Compound  Symmetry  Case  Theory  Remark  Result
amorphous HfSiO4  -  reaction Hf-O + CH3OH → Hf-OCH3 + H-O of one molecule with one Hf-O bond, at one 1.98 Å bond picked for a low transition state, with the attacked Hf bonded to 6 O, and the leaving O to 1 Si and 1 Hf at an angle of 142° to the bond  r2SCAN+rVV10  barely checked against measurements; a learned potential made the glass; other bonds change too; probably about 0.2 eV too low, to judge by coupled cluster on molecules; the search is unsure in glasses with a metal; the attacked bond doesn't fully break; a higher saddle may lie on the way  transition-state energy (relative to the free gas and the empty glass) -0.63 eV; activation barrier (from the molecule's lowest state beside the bond) 0.37 eV
PdSi  Pnma  free-standing 1.12 nm thick (100) film, 16 atomic layers, both faces Si-terminated and cut 0.97 Å above the next Pd layer, 300 K, current along [001]  r²SCAN  not checked against measurements  ballistic conductance per width 5.30 G₀/nm; ballistic conductance per cross-sectional area 0.367 ×10¹⁵ S/m²; ratio to the bulk's ballistic conductance per area 0.804; ratio to the bulk's conductivity (at the same constant relaxation time) 0.410
amorphous Ga-Zn oxide (Ga:Zn = 1:1)  -  O atom (bonded to 1 Ga and 3 Zn; to 1 Ga and 2 Zn without the defect; 2.84 Å from the defect) at interstitial H (charge -1; as H on metal; nearest metals Zn at 1.6 Å, Ga at 2.1 Å, Ga at 2.4 Å, Zn at 3.0 Å and Zn at 3.1 Å)  r²SCAN  not checked against measurements; a learned potential made the glass; usually not the lowest form at this charge; without the cell's charged background, about 0.2 eV higher per unit of positive charge; with the core hole its sign may differ  initial-state O 1s binding-energy shift (relative to its element's mean in the defect-free film) -0.35 eV; initial-state O 1s binding-energy shift (relative to the same atom without the defect) 0.18 eV
N diffusion along the Σ11 (113)[1-10] symmetric tilt grain boundary in fcc Au  -  -  GGA-PBEsol  the same calculation in r2SCAN missed its lab check  migration barrier of the interstitial N (along [1-10]) 0.74 eV; migration barrier of the interstitial N (along [33-2]) 0.86 eV
amorphous In-Zn oxide (In:Zn = 1:2)  -  Zn atom (bonded to 4 O; 2.88 Å from the defect) at interstitial H (charge +1; as a hydroxyl; nearest metals Zn at 2.4 Å, Zn at 2.4 Å, Zn at 2.5 Å, Zn at 2.6 Å and In at 2.6 Å)  r²SCAN  not checked against measurements; a learned potential made the glass; without the cell's charged background, about 0.2 eV higher per unit of positive charge; with the core hole its sign may differ  initial-state Zn 1s binding-energy shift (relative to its element's mean in the defect-free film) 0.11 eV; initial-state Zn 1s binding-energy shift (relative to the same atom without the defect) 0.17 eV
4H-silicon carbide  -  vanadium-on-Si substitution adjacent to antisite C on the Si sublattice, 4H polytype, charge -1, C1 symmetry, atom: the defect's C, with 4 C as neighbours  r²SCAN  the defect has a further local mode, which wasn't calculated  on-site force constant (stiffest axis, with all other atoms held) 23.6 eV/Å²; on-site force constant (middle axis, with all other atoms held) 20.4 eV/Å²; on-site force constant (softest axis, with all other atoms held) 19.7 eV/Å²
gas-phase electron-impact dissociative ionization e + SeH(NiPr2) → Se(NiPr2)⁺ + H + 2e  -  -  B2GP-PLYP-D3(BJ)//ωB97X-D3(BJ)  not checked against measurements  thermochemical threshold energy at 0 K 9.68 eV
A-lanthana  -  vacancy–Hf complex (V_La–Hf_La), charge -1, spin 1/2, about C1 symmetry, nucleus: La with 7 O at 2.36 to 2.86 Å, 2.86 Å from the atom with the most spin  r2SCAN on HSE06 geometries  this charge is never the stable one; not fully relaxed; the isotropic part lacks core polarization  isotropic ¹³⁹La hyperfine coupling a -24.1 MHz; axial ¹³⁹La hyperfine coupling b (A∥ = a + 2b) -1.57 MHz
Ta diffusion along the Rh(111)/N-terminated TiN(111) coincidence interface  -  16:13 surface unit cells, twist angle 13.9°, in-plane strain in TiN of -0.4% and -0.4%  r²SCAN  this method missed its lab check; an idealized interface  energy of the substitutional Ta above the most stable state of Ta there 0.00 eV; energy of the pair of substitutional Ta and a vacancy on Rh sites above the most stable state of Ta there 0.36 eV
monoclinic hafnia  P21/c, No. 14  Lu–C complex (Lu_Hf–C_O), ground-state configuration in each charge state  HSE06  not checked against measurements  relaxation volume (charge 0) 7.3 Å³
ordered In0.25Al0.75P  P-43m, No. 215  K interstitial defect (K_i), ordered structure, atoms exchanged with the bulk elements  r2SCAN with HSE06 band edges  a lower state may be missing; not checked against measurements  formation energy with Fermi level in mid gap 3.02 eV; most stable charge with Fermi level in mid gap 1 e
reaction CH4* → CH3* + H* on Al-terminated γ-TiAl(110) precovered with 4.4 Al(CH3) per nm²  -  1.37 nm² surface supercell  optB88-vdW//rev-vdW-DF2  the same calculation in rev-vdW-DF2 missed its lab check on clean surfaces' barriers  activation barrier from the adsorbed reactant 1.85 eV; reverse activation barrier from the separately adsorbed products 1.26 eV; energy of the transition state relative to the gas-phase reactant 1.63 eV; energy of the transition state less that on the clean surface, both relative to the gas 0.22 eV
non-crystalline Ga2O3  -  O atom (bonded to 3 Ga at 1.84 to 2.13 Å) (the higher in coupling of 2 such), quenched structure 7, no defects  r2SCAN with semicore states  such values missed their lab check; a learned potential made the glass  quadrupole coupling C_Q of ¹⁷O 5.13 MHz
ScF3(100) at its sixfold site  -  reaction Sc* + F* + Ga(NMe2)3(g) → Sc(NMe2)* + GaF(NMe2)2(g) at a top Sc atom (originally bonded to 6 F), 1.62 nm² cell  ωB97M-V//r2SCAN+rVV10  not checked against measurements  reaction energy of the ligand's uptake 0.35 eV
β-Si3N4(0001) with 6.0 NH2 and 6.0 NH per nm²  -  band of the wag of NH2 bonded to Hf and Si (the higher in wavenumber of 2 such; one mode per cell) at the reacting site after the step N-H* + N-Hf(NH2)3* → (N)2Hf(NH2)2* + NH3 (earlier: HfCl4 binds at N-H and loses Cl as HCl, then NH3 replaces the grafted group's Cl with NH2, releasing HCl (three times)), 1.5 nm² cell  r2SCAN+rVV10  the product may have lower forms  share of the named motion in the band 62 %
wurtzite GaN  P63mc  Fe on Ga's site next to a vacancy of N, in its lowest form at each charge  r²SCAN  not checked against measurements  relaxation volume (charge 0) -3.2 Å³; slope of the formation energy with tensile biaxial strain in the (001) plane (charge 0) 24 meV/%; slope of the formation energy with tensile strain under uniaxial stress along [100] (charge 0) 8 meV/%
reaction Ir(cod)(Cp)* → Ir(Cp)* + cod* on Ir(111) precovered with 5.6 NH per nm²  -  1.61 nm² cell, cod: 1,5-cyclooctadiene  harmonic transition-state theory on optB88-vdW//rev-vdW-DF2  the same calculation in rev-vdW-DF2 missed its lab check on clean surfaces' barriers; the layer has a lower arrangement that the search missed; the search may have missed a lower arrangement of the layer; DFT didn't follow the whole path; may be too fast, as any rise to the separated fragments isn't counted  log10 of the forward rate constant in s⁻¹ (200 °C) -8.5; log10 of the forward rate constant in s⁻¹ (300 °C) -4.6; log10 of the forward rate constant in s⁻¹ (400 °C) -1.8; log10 of the reaction probability per collision from the gas (300 °C, if the layer doesn't block it) -12.1
Zn–S oxidation by H2O2(aq) in ZnS modeled as the Zn(OH)(H2O)2-SH cluster  -  stepwise oxidation mechanism, 3 additional explicit waters, etchant concentration 1 mol/L  ωB97M-V/SMD//B3LYP-D4  this method missed its lab check; probably too high, as this functional overestimates saddles with a long O-O bond; includes the metal's uptake of water; the metal may hold too few waters  electronic energy of the second transition state relative to the separated reactants (Zn-O forms, S-O forms, Zn-S breaks, O-O breaks and H transfer) 53.6 kJ/mol
gaseous BMe2(CH2Ph)  -  name: (benzyl)dimethylborane  G0W0@ωB97X-D3(BJ)//ωB97X-D3(BJ)  not checked against measurements  binding energy of occupied level 17 (counted from the highest, with levels of like energy grouped) 21.8 eV; binding energy of occupied level 18 (counted from the highest, with levels of like energy grouped) 22.9 eV; binding energy of occupied level 19 (counted from the highest, with levels of like energy grouped) 23.4 eV; binding energy of occupied level 20 (counted from the highest, with levels of like energy grouped) 24.1 eV; binding energy of occupied level 21 (counted from the highest, with levels of like energy grouped) 26.3 eV
SiH2Cl2* dissociation into SiHCl2* and H* on Si-terminated NiSi2(111) with 8.7 preadsorbed Cl atoms per nm²  -  1.15 nm² surface supercell  r2SCAN+rVV10//rev-vdW-DF2  the same calculation in rev-vdW-DF2 missed its lab check on clean surfaces' barriers; the surface itself rearranges; an adsorbed state may be short-lived  reverse activation barrier from the separately adsorbed products 1.06 eV
Co segregant at the N-terminated Rh(111)/WC-type TaN(0001) coincidence interface  -  1 solute per 1.00 nm², 16:13 surface unit cell match, twist angle 13.9°, TaN strain 1.5% and 1.5%  r²SCAN  this method missed its lab check; an idealized interface, with no sites tried inside the TaN; the host has moments that may be an artifact; the fracture surfaces are metastable  Rice-Wang change in the work of separation per solute atom (negative if embrittling) (solute on the Rh fracture surface) 0.17 eV; change in the work of separation per area (solute on the Rh fracture surface) 0.03 J/m²
sigma-9 (114)[1-10] symmetric tilt grain boundary in bcc Mo containing Pb  -  most stable solute configuration, Γ = 1/0.84 atoms/nm²  r²SCAN  -  shortest Pb-Mo distance from the solute 2.83 Å; Bader charge of the Pb solute -0.14 e; Voronoi volume of the Pb solute 20.6 Å³
the aqueous cleavage of the Ge-H bond of GeH(GeH3)F-H (a cluster model of germanium) by F⁻  -  3 further explicit waters, etchant at 1 mol/L, an alternative to the lowest path found, direct path with no adduct  ωB97M-V/SMD//B3LYP-D4  this method missed its lab check; ωB97M-V's barriers for Ge and SiGe are far above those from measured etch rates  Gibbs energy barrier at 25 °C (largest rise from the reactants or any minimum reached first) 166.9 kJ/mol
Ge–Ge oxidation in GeH(GeH3)2–GeH3 (Ge cluster model) by CH3CO3H(aq)  -  oxidation by a one-step mechanism, 1 mol dm⁻³ etchant, 3 explicit water molecules added  LC-ωPBE-D3(BJ)/SMD//B3LYP-D4  this method missed its lab check; the change with temperature is unreliable; B3LYP-D4 and ωB97M-V disagree, so the saddle may be misplaced; ωB97M-V's barriers for Ge and SiGe are far above those from measured etch rates  log10 of the Eyring rate per bond in s⁻¹ (80 °C, 1 mol/L of etchant) -14.2
added oxygen atom in amorphous ZrB2  -  one cell, most stable site, distances to neighboring Zr atoms 2.10, 2.12, 2.14 and 2.19 Å, without ZPE correction  PBEsol on rescaled r2SCAN geometries  not checked against measurements; a learned potential made the glass  solution energy at the most stable site (per atom, from triplet O2 gas) -4.02 eV
aqueous Si(OSiH3)(OH)F-OSiH3 + H3PO4 + H3O⁺ reaction (Si–O cleavage, SiO2 cluster model)  -  3 extra explicit H2O, [preassociated etchant] = 1 M, associative mechanism  ωB97M-V/SMD//B3LYP-D4  this method missed its lab check  electronic energy of the reactant complex relative to the separated reactants -47.9 kJ/mol; electronic energy of the first transition state relative to the separated reactants (Si-O forms) -36.6 kJ/mol; electronic energy of the first intermediate relative to the separated reactants (adduct) -40.8 kJ/mol; electronic energy of the second transition state relative to the separated reactants (H transfer) -16.9 kJ/mol; electronic energy of the second intermediate relative to the separated reactants (adduct) -17.4 kJ/mol; electronic energy of the third transition state relative to the separated reactants (Si-O breaks) -15.0 kJ/mol
the aqueous cleavage of the Si-Si bond of SiH(SiH3)F-SiH3 (a cluster model of silicon) by NH2O⁻  -  3 further explicit waters, etchant at 1 mol/L, associative path  DLPNO-CCSD(T)/CBS//B3LYP-D4 plus ωB97M-V/SMD solvation  this method missed its lab check; no saddle was found, so a constrained structure stands in for it  Gibbs energy of the first transition state relative to the separated reactants (Si-O forms, 25 °C) 30.2 kJ/mol; Gibbs energy of the second transition state relative to the separated reactants (Si-Si breaks, 25 °C) 14.0 kJ/mol
gaseous SiEt3  -  name: triethylsilicon  binary-encounter-Bethe (BEB) theory on G0W0 levels//ωB97X-D3(BJ)  not checked against measurements  total electron-impact ionization cross section at 50 eV 21.6 Å²; total electron-impact ionization cross section at 70 eV 22.4 Å²; total electron-impact ionization cross section at 100 eV 21.4 Å²; total electron-impact ionization cross section at 200 eV 16.5 Å²; total electron-impact ionization cross section at 500 eV 9.44 Å²; total electron-impact ionization cross section at 1000 eV 5.67 Å²
Zr at the Σ9 (111)/(-1-15)[1-10] asymmetric tilt grain boundary in fcc Cu  -  substituting for Cu 1.2 Å from the boundary plane, one solute atom per 1.00 nm²  r²SCAN  this method missed its lab check  segregation energy from a substitutional site in bulk Cu (negative if bound) -0.65 eV
interface between SiO2 and Si(001) in model 2  -  Si dangling bond (backed by three Si, a model of the Pb1 centre) with added H near the interface, in the silicon, 1.1 Å away from interface 2  r²SCAN  one site in one model; shallow levels aren't counted; a lower structure may be missing  stable charge across the gap of Si 0.00 e
perovskite BaZrO3 with 2 Y for Zr and 1 O vacancy in 8 formula units  -  lowest arrangement found, stress-free, space group Pmm2, pseudocubic axes a ≤ b ≤ c  LDA  the same calculation in PBEsol on the r2SCAN+rVV10 structure missed its lab check  optical permittivity along a 4.78; optical permittivity along b 4.70; optical permittivity along c 4.80
otherwise H-covered Si(110)  -  band of the bend of SiH bonded to Ge and two Si (2 modes per cell) beside the reacting site before the step SiHCl3(g) → SiHCl2* + Cl* (at two bonded surface atoms (bare Ge and bare Ge)), 1.3 nm² cell  GGA-PBEsol  not checked against measurements; rough, from few k-points  infrared intensity (per cell, summed over both in-plane directions) 450 km/mol